Calculated properties

With PW6B95-D3(BJ)//ωB97X-D3(BJ), we obtain for the gas-phase oxidative addition Ir(acac)(CO) + Si2H6 → Ir(SiH3)2(acac)(CO) (acac: acetylacetonate) (remark: the same calculation in ωB97M-V missed its lab check on transition metals' reaction enthalpies) a reaction enthalpy at 298 K of -282.8 kJ/mol.

Calculations on Y-doped m-Hf0.5Zr0.5O2 (P21/c), 12.5 cat% Y, with 3.12% compensating O vacancies (no applied stress, one SQS realization with cell contents Hf14Zr14Y4O62) with DFT (PBEsol) (remark: not checked against measurements) yield an energy relative to the polar Pca21 phase of -29.1 meV per formula unit.

Calculations on gaseous W(CF3)F5⁻ (doublet, anion of: pentafluoro(trifluoromethyl)tungsten) with ωB97X-D3(BJ) yield a W-C distance of 2.241 Å, a shortest W-F distance (center to ligand) of 1.855 Å, a longest W-F distance (center to ligand) of 1.935 Å, a smallest C-W-F angle of 82 degrees, a largest C-W-F angle of 175 degrees and a smallest F-W-F angle of 89 degrees.

With optB88-vdW//r2SCAN+rVV10, we obtain for the reaction [C4H10O3P]* + Ru(chd)(CO)3 → [C4H10O3P]Ru(chd)(CO)2* + CO (Ru(chd)(CO)3 = tricarbonyl(1,3-cyclohexadiene)ruthenium) at a full inhibitor layer of butylphosphonic acid (bound by BuPO3H2 + OH* → PC4H10O3* + H2O; 0.7 per nm²) on amorphous SiO2 with a methylated surface, used as a model of SiOCH, having 2.8 Si-CH3 and 1.4 OH per square nanometer (in-plane cell area 1.45 nm²) (remark: not checked against measurements; one patch of a glass that a learned potential made; the slab may have a lower form) a reaction energy (from the separated reactants to the adsorbed products) of 0.56 eV and a reaction energy (from the separated reactants to the separated products) of 0.81 eV.

With DFT (PBEsol), we obtain for P42/nmc tetragonal Hf0.5Zr0.5O2 containing 6.25% aluminum and 6.25% tantalum on the metal sites (lattice-matched to the polar phase's (001) plane under +2% biaxial strain, own minimum-energy orientation, cation disorder from a single Hf14Zr14Al2Ta2O64 SQS) (remark: not checked against measurements; the tetragonal cell is distorted, and is tetragonal only on average) a mean optical permittivity of 5.12.

With HSE06 on r2SCAN geometries, we obtain for an O atom (bonded to 3 In; 2.40 Å from the defect) at interstitial H (charge -1; as a hydroxyl; nearest metals In at 2.6 Å, Ga at 2.6 Å, In at 2.8 Å, In at 2.8 Å and In at 3.1 Å) in a-InGaO (In:Ga = 3:1) (remark: such values missed their lab check; a learned potential made the glass; it may ionize in a larger cell; metals trap two of the electrons, and in HSE06 such forms are almost never as stable as charge +1; includes a lasting rearrangement of the glass) a quadrupole coupling C_Q of ¹⁷O of 4.69 MHz.

Calculations on tricarbonyl(trimethylenemethane)ruthenium adsorbed on a full inhibitor layer of trichloro(propyl)silane (bound by Si(nPr)Cl3 → SiC3H7Cl* + 2 Cl*; 1.3 per nm²) on bare ruthenium(0001) (surface cell area 1.57 nm², p = 10 Pa) with transition-state theory on optB88-vdW//r2SCAN+rVV10 (remark: not checked against measurements; the inhibitors move aside, over an unknown barrier; with estimated vibrations) yield a log10 of the equilibrium fractional coverage by the intact molecule, ignoring reactions (250 °C) of -2.6.

With r2SCAN+rVV10//rev-vdW-DF2, we obtain for the surface reaction RhH(CO)4_ads → RhH(CO)3_ads + CO_ads over Rh(111) (remark: the same calculation in rev-vdW-DF2 missed its lab check; a bond is so stretched that an adsorbate may be little more than its pieces; the barrier may be far too high, as the path may not begin at the reactant's lowest pose; it probably has a faster way to split; the slab's lower magnetic state isn't used) an activation barrier from the adsorbed reactant of 0.25 eV.